I4/mcm Zr2Ni(110) on P-3m1 TiS2(0001)
functional: r²SCAN+rVV10 with HSE06 band edges
remark: this method failed a lab check: a barrier's change between two metals on one substrate
electron barrier: 0.23 eV
hole barrier: 0.38 eV

RuAl contact to Si (110)
functional: r²SCAN with HSE06 band edges
remark: this method failed its lab check
electron barrier: 0.72 eV
hole barrier: 0.40 eV

Zr₂Ni (110) [I4/mcm] contact on GeF₂ (101) [P2₁2₁2₁]
functional: r²SCAN+rVV10 with HSE06 band edges
remark: this method failed a lab check: a barrier's change between two metals on one substrate
electron barrier: 2.25 eV
hole barrier: 2.89 eV

Rh₃Te₂ contact to 4H-SiC (000-1)
functional: r²SCAN with HSE06 band edges
remark: this method failed its lab check
electron barrier: 1.20 eV
hole barrier: 1.93 eV

CuAl (001) [C2/m] contact on KNbO₃ (010) [Amm2]
functional: r²SCAN+rVV10 with HSE06 band edges
remark: this method failed a lab check: a barrier's change between two metals on one substrate
electron barrier: -0.11 eV
hole barrier: 3.40 eV

ZrTe₂ (0001) [P-3m1] contact on ZnSiAs₂ (110) [I-42d]
functional: r²SCAN+rVV10 with HSE06 band edges
remark: this method failed a lab check: a barrier's change between two metals on one substrate
electron barrier: 1.20 eV
hole barrier: 0.49 eV

Co (0001)/Ti-terminated PbTiO₃ (100) (tetragonal perovskite structure) interface
functional: r²SCAN+rVV10 with HSE06 band edges
electron barrier: 0.91 eV

NbRh contact to c-BN (001)
functional: r²SCAN with HSE06 band edges
remark: this method failed its lab check
electron barrier: 3.18 eV
hole barrier: 2.60 eV

YB₁₂ (110) [Fm-3m] contact on Gd₂Sn₂O₇ (110) [Fd-3m]
functional: r²SCAN+rVV10 with HSE06 band edges
remark: this method failed a lab check: a barrier's change between two metals on one substrate; 4f levels left out
electron barrier: 0.93 eV
hole barrier: 3.63 eV

FePd (001) [P4/mmm] contact on TlCl (100) [Pm-3m]
functional: r²SCAN+rVV10 with HSE06 band edges
remark: this method failed a lab check: a barrier's change between two metals on one substrate
electron barrier: 0.88 eV
hole barrier: 1.38 eV

NiGa contact to ZnO (000-1)
functional: r²SCAN with HSE06 band edges
remark: this method failed its lab check
electron barrier: -0.26 eV
hole barrier: 2.76 eV

VN contact to ZnSe (110)
functional: r²SCAN with HSE06 band edges
remark: this method failed a lab check: a barrier's change between two contacts on one III–V crystal; this method failed a lab check: a barrier's change between two nitrides or other such compounds on Si or Ge
electron barrier: 1.38 eV
hole barrier: 0.91 eV